{"compound": "Ca2HgO3", "space_group": "P-3m1", "method": "r2SCAN", "remark": "without LO-TO splitting", "highest Γ-point phonon frequency [1/cm]": 475}
{"compound": "Ti4GaC2S", "space_group": "P-6m2", "method": "HSE06", "remark": "without LO-TO splitting", "highest Γ-point phonon frequency [1/cm]": 652}
{"compound": "Au4Li4Ge", "space_group": "I4/mmm", "method": "PBEsol", "remark": "without LO-TO splitting", "highest Γ-point phonon frequency [1/cm]": 383}
{"compound": "CaBiPO6", "space_group": "P312", "method": "SevenNet-0 (machine-learned potential)", "remark": "without LO-TO splitting", "highest Γ-point phonon frequency [1/cm]": 665}
{"compound": "Ta4ReWMnCu", "space_group": "Pmm2", "method": "PET-OMat-S (machine-learned potential)", "remark": "without LO-TO splitting", "highest Γ-point phonon frequency [1/cm]": 263}
{"compound": "VCo2Pb", "space_group": "Fm-3m", "method": "HSE12s", "remark": "doubtful; without LO-TO splitting", "highest Γ-point phonon frequency [1/cm]": 197}
{"compound": "PdPtTe4", "space_group": "Pca21", "method": "MACE-MPA-0 (machine-learned potential)", "remark": "without LO-TO splitting", "highest Γ-point phonon frequency [1/cm]": 136}
{"compound": "MoWO6", "space_group": "P4mm", "method": "r2SCAN", "remark": "without LO-TO splitting", "highest Γ-point phonon frequency [1/cm]": 1029}
{"compound": "K2Ba2SbBi", "space_group": "P4mm", "method": "PBEsol", "remark": "without LO-TO splitting", "highest Γ-point phonon frequency [1/cm]": 114}
{"compound": "C28H30O2S2", "space_group": "P-1", "method": "PET-MAD-S 1.6+D3(BJ) (machine-learned potential)", "remark": "without LO-TO splitting", "highest Γ-point phonon frequency [1/cm]": 3172}
{"compound": "MoVGaC", "space_group": "P-3m1", "method": "PBEsol", "remark": "without LO-TO splitting", "highest Γ-point phonon frequency [1/cm]": 700}
{"compound": "PtGeTe", "space_group": "Pca21", "method": "MACE-MPA-0 (machine-learned potential)", "remark": "without LO-TO splitting", "highest Γ-point phonon frequency [1/cm]": 205}